We ran r2SCAN meta-GGA on YMg5Ag2 (space group Immm) and found that its volume-specific absorption cross-section σ_abs/V of a small sphere in H₂O (400–700 nm) is 17 μm²/μm³ and its volume-specific absorption cross-section σ_abs/V of a small sphere in H₂O (700–1350 nm) is 4.3 μm²/μm³.

When Ru2Ti3V (space group P4/mmm, tetragonal) is calculated with r2SCAN meta-GGA, the volume-specific absorption cross-section σ_abs/V of a small sphere in H₂O (400–700 nm) is 8.1 μm²/μm³ and the volume-specific absorption cross-section σ_abs/V of a small sphere in H₂O (700–1350 nm) is 3.1 μm²/μm³.

When Zr2PSe2 (space group R-3m) is calculated with r2SCAN+rVV10, the volume-specific absorption cross-section σ_abs/V of a small sphere in H₂O (400–700 nm) is 12 μm²/μm³ and the volume-specific absorption cross-section σ_abs/V of a small sphere in H₂O (700–1350 nm) is 9.3 μm²/μm³.

When BaCa2Mg9 (space group R-3m, rhombohedral) is calculated with r2SCAN meta-GGA, the volume-specific absorption cross-section σ_abs/V of a small sphere in H₂O (400–700 nm) is 24 μm²/μm³ and the volume-specific absorption cross-section σ_abs/V of a small sphere in H₂O (700–1350 nm) is 3.5 μm²/μm³.

We ran r2SCAN+rVV10 on Te (space group C2/m, monoclinic) and found that its volume-specific absorption cross-section σ_abs/V of a small sphere in H₂O (400–700 nm) is 4.5 μm²/μm³ and its volume-specific absorption cross-section σ_abs/V of a small sphere in H₂O (700–1350 nm) is 0.77 μm²/μm³.

When Ca3Cu2Zn7 (space group R-3m, rhombohedral) is calculated with r2SCAN meta-GGA, the volume-specific absorption cross-section σ_abs/V of a small sphere in H₂O (400–700 nm) is 30 μm²/μm³ and the volume-specific absorption cross-section σ_abs/V of a small sphere in H₂O (700–1350 nm) is 2.8 μm²/μm³.

When Hf3MgN (space group Cmcm, orthorhombic) is calculated with r2SCAN meta-GGA, the volume-specific absorption cross-section σ_abs/V of a small sphere in H₂O (400–700 nm) is 16 μm²/μm³ and the volume-specific absorption cross-section σ_abs/V of a small sphere in H₂O (700–1350 nm) is 5.9 μm²/μm³.

When TiF (space group R-3m) is calculated with r2SCAN+U+rVV10, the volume-specific absorption cross-section σ_abs/V of a small sphere in H₂O (400–700 nm) is 14 μm²/μm³ and the volume-specific absorption cross-section σ_abs/V of a small sphere in H₂O (700–1350 nm) is 3.3 μm²/μm³.

We ran r2SCAN meta-GGA on BCu5Pt6 (space group Immm, orthorhombic) and found that its volume-specific absorption cross-section σ_abs/V of a small sphere in H₂O (400–700 nm) is 15 μm²/μm³ and its volume-specific absorption cross-section σ_abs/V of a small sphere in H₂O (700–1350 nm) is 4.8 μm²/μm³.

When Fe2Ni7 (space group P-31m, trigonal) is calculated with r2SCAN meta-GGA, the volume-specific absorption cross-section σ_abs/V of a small sphere in H₂O (400–700 nm) is 13 μm²/μm³ and the volume-specific absorption cross-section σ_abs/V of a small sphere in H₂O (700–1350 nm) is 3.8 μm²/μm³.

When GeMg2Sr (space group P4/nmm, tetragonal) is calculated with r2SCAN meta-GGA, the volume-specific absorption cross-section σ_abs/V of a small sphere in H₂O (400–700 nm) is 12 μm²/μm³ and the volume-specific absorption cross-section σ_abs/V of a small sphere in H₂O (700–1350 nm) is 7.4 μm²/μm³.

When La2PtAl6 (space group P-3m1) is calculated with r2SCAN meta-GGA, the volume-specific absorption cross-section σ_abs/V of a small sphere in H₂O (400–700 nm) is 14 μm²/μm³ and the volume-specific absorption cross-section σ_abs/V of a small sphere in H₂O (700–1350 nm) is 4.7 μm²/μm³.

We ran r2SCAN meta-GGA on AuNa2Zn3 (space group R-3m, rhombohedral) and found that its volume-specific absorption cross-section σ_abs/V of a small sphere in H₂O (400–700 nm) is 15 μm²/μm³ and its volume-specific absorption cross-section σ_abs/V of a small sphere in H₂O (700–1350 nm) is 2.8 μm²/μm³.

We ran r2SCAN meta-GGA on NiCu5Zn6 (space group Cmmm) and found that its volume-specific absorption cross-section σ_abs/V of a small sphere in H₂O (400–700 nm) is 29 μm²/μm³ and its volume-specific absorption cross-section σ_abs/V of a small sphere in H₂O (700–1350 nm) is 1.4 μm²/μm³.

We ran r2SCAN+U+rVV10 on Br4CrTl2 (space group I4/mmm, tetragonal) and found that its volume-specific absorption cross-section σ_abs/V of a small sphere in H₂O (400–700 nm) is 1.7 μm²/μm³ and its volume-specific absorption cross-section σ_abs/V of a small sphere in H₂O (700–1350 nm) is 5.7 μm²/μm³.

When Cu2NiY (space group R3m, rhombohedral) is calculated with r2SCAN meta-GGA, the volume-specific absorption cross-section σ_abs/V of a small sphere in H₂O (400–700 nm) is 19 μm²/μm³ and the volume-specific absorption cross-section σ_abs/V of a small sphere in H₂O (700–1350 nm) is 5.3 μm²/μm³.